Calculated properties

diamond-cubic germanium in Fd-3m, no. 227, substitutional carbon dopant adjacent to a substitutional gallium dopant, expt. lattice, Q = -1; r2SCAN meta-GGA (remark: such values missed their lab check; one k-point can split like atoms by about 0.3 eV); initial-state Ge 2p binding-energy shift from the perfect crystal (mean over 3 atoms 2.6 Å from the defect's centre) 0.18 eV; initial-state Ge 2p binding-energy shift from the perfect crystal (mean over 3 atoms 3.1 Å from the defect's centre) -0.52 eV; initial-state Ge 2p binding-energy shift from the perfect crystal (mean over 5 atoms 4.0 Å from the defect's centre) -0.14 eV; initial-state Ge 2p binding-energy shift from the perfect crystal (mean over 2 atoms 4.2 Å from the defect's centre) -0.31 eV; initial-state Ge 2p binding-energy shift from the perfect crystal (mean over 3 atoms 4.3 Å from the defect's centre) -0.31 eV; initial-state Ge 2p binding-energy shift from the perfect crystal (mean over 3 atoms 4.7 Å from the defect's centre) -0.14 eV